Task: estimate the r2SCAN result for YMg2 Laves phase.
Answer: electron occupation of the 4d subshell per yttrium atom 2.4 and EF-referenced center of mass of the occupied Y 4d partial DOS -1.12 eV

Q: What does r2SCAN give for Cu2MgSe2 [R-3m, no. 166]?
A: The electron occupation of the 3d subshell per copper atom is 9.8, the copper 3d band centre (filled states only, valence band top at zero) is -2.12 eV, the electron occupation of the 4p subshell per selenium atom is 5.1 and the selenium 4p band centre (filled states only, valence band top at zero) is -3.78 eV.

Task: estimate the r2SCAN result for ZrCoPdIn [F-43m, no. 216].
Answer: electron occupation of the 4d subshell per zirconium atom 3.1, EF-referenced center of mass of the occupied Zr 4d partial DOS -2.51 eV, electron occupation of the 3d subshell per cobalt atom 7.7, EF-referenced center of mass of the occupied Co 3d partial DOS -2.41 eV, electron occupation of the 4d subshell per palladium atom 9.2 and EF-referenced center of mass of the occupied Pd 4d partial DOS -3.80 eV

Q: What does r²SCAN+rVV10 give for Y4ZnPTe2 [P2/m, no. 10]?
A: The electron occupation of the 4d subshell per yttrium atom is 2.2, the electron occupation of the 3d subshell per zinc atom is 9.9, the EF-referenced center of mass of the occupied Zn 3d partial DOS is -7.16 eV, the electron occupation of the 3p subshell per phosphorus atom is 4.0, the EF-referenced center of mass of the occupied P 3p partial DOS is -2.99 eV and the electron occupation of the 5s subshell per tellurium atom is 1.6.

Q: What does r2SCAN give for LaAgHg [P-6m2, no. 187]?
A: The electron occupation of the 5d subshell per lanthanum atom is 2.5, the EF-referenced center of mass of the occupied La 5d partial DOS is -1.93 eV, the electron occupation of the 4f subshell per lanthanum atom is 0.2, the EF-referenced center of mass of the occupied La 4f partial DOS is -1.39 eV, the electron occupation of the 4d subshell per silver atom is 9.8 and the EF-referenced center of mass of the occupied Ag 4d partial DOS is -4.87 eV.

Q: What does r²SCAN+U give for TlPuVO6 [C2]?
A: The electron occupation of the 5f subshell per plutonium atom is 4.8, the plutonium 5f band centre (filled states only, valence band top at zero) is -1.90 eV, the electron occupation of the 3d subshell per vanadium atom is 2.9, the vanadium 3d band centre (filled states only, valence band top at zero) is -3.13 eV, the electron occupation of the 2p subshell per oxygen atom is 4.5 and the oxygen 2p band centre (filled states only, valence band top at zero) is -2.47 eV.

Task: estimate the r2SCAN result for UMoO6 [P21/c, no. 14].
Answer: electron occupation of the 6d subshell per uranium atom 1.6, uranium 6d band centre (filled states only, valence band top at zero) -3.13 eV, electron occupation of the 5f subshell per uranium atom 2.6, uranium 5f band centre (filled states only, valence band top at zero) -1.64 eV, electron occupation of the 4d subshell per molybdenum atom 3.4 and molybdenum 4d band centre (filled states only, valence band top at zero) -3.64 eV

Q: What does r2SCAN give for Ti3VZn4 [Pmmm, no. 47]?
A: The electron occupation of the 3d subshell per titanium atom is 3.2, the EF-referenced center of mass of the occupied Ti 3d partial DOS is -1.47 eV, the electron occupation of the 3d subshell per vanadium atom is 4.1, the EF-referenced center of mass of the occupied V 3d partial DOS is -1.56 eV, the electron occupation of the 3d subshell per zinc atom is 9.9 and the EF-referenced center of mass of the occupied Zn 3d partial DOS is -7.24 eV.